[r²SCAN+rVV10] Au2Se3 (space group #43): calculated band gap = 0.90 eV
[r²SCAN+rVV10] CuGa2AsTe2 (space group #119): lattice thermal conductivity in its best direction at 300 K by the Boltzmann equation in r2SCAN = 15.93 W/(m K)
[r²SCANh] KTaS5 (space group #14): calculated band gap = 2.39 eV
[r²SCANh] Li2Nb4O11 (space group C2/c): formation energy = -2.81 eV/atom
[r2SCAN] A15 Zr3Sn: shear modulus = 48 GPa, Young's modulus = 126 GPa
[r2SCAN] tetragonal scheelite BiVO4, (1 1 2) surface: surface energy = 0.52 J/m2
[r2SCAN] K2SO3 (space group #164): bulk modulus = 34 GPa
[r2SCAN] MgB2C2 (space group #58): lattice thermal conductivity in its best direction at 300 K by the Boltzmann equation in r2SCAN = 82.26 W/(m K)
[r2SCAN] ZnGe(SO4)3 (space group #161): bulk modulus = 74 GPa
[r2SCAN] ScFeGe2 (space group #55): shear modulus = 74 GPa, Young's modulus = 180 GPa
[r²SCAN+rVV10] Hg3SeS2 (space group #44): formation energy = -0.21 eV/atom
[r2SCAN] AgCuCdSiTe4 (space group #82): volume = 29.6 Å³/atom